According to an estimate of Ce³⁺'s light (r2SCAN+U ΔSCF and a learned potential's force constants, scaled to measurement), cubic YOF [F4̄3m] has an estimated Ce³⁺ 5d–4f photoluminescence (PL) energy of 3.33 eV. According to r2SCAN meta-GGA, the (100) face of Ba₄SiTe₂ [I4̄2d] has a surface energy σ of 0.5 J/m^2.